Simulation summary

We ran r2SCAN on MnAl$_{2}$S$_{2}$Se$_{2}$ in P1 and found that its highest zone-centre vibration of the computed cell is 427.5 cm⁻¹ and its largest spin moment on one atom is 4.386 μB.

We ran r2SCAN on Mg$_{2}$CdZn$_{3}$Se$_{6}$ in P3m1 and found that its mean electron mass is 0.15 electron masses.